First-principles data

Compound  Method  Remark  Result
Fddd Ag2SeO4(001) on R-3m RbHoO2(0001)  r2SCAN+rVV10  -  work of interfacial separation 0.49 J m⁻²; shortest film–substrate distance 2.96 Å; interface dipole Δ 4.08 eV
FeCo(110)/TiAl(110) junction  r2SCAN+rVV10  -  work of interfacial separation 3.99 J m⁻²; shortest film–substrate distance 2.39 Å; contact potential V_c 0.94 eV
Ru(0001)/Ti-ended TiB2(0001) (aluminium diboride type) interface  r2SCAN+rVV10  -  work of separation (WoS) 5.93 J m⁻²; work of adhesion W_ad (at most 2γ_metal) 5.93 J m⁻²; Young's contact angle 34 degrees; interlayer distance at the interface 2.24 Å
ZrGeTe (2L)  r2SCAN+rVV10  this method failed a lab check: work of separation  interlayer separation energy 0.479 J m⁻²